Computed values

Ge$_2$Bi$_2$Te$_5$ (Cm, monoclinic), +3% biaxial strain in the (010) plane by HSE → computed smallest valence-to-conduction band gap at the same k-point 0.677 eV
ordered In$_{0.5}$Ga$_{0.25}$Sc$_{0.25}$N (Pm, monoclinic) by rSCAN → cell volume per atom 14.2 A^3/atom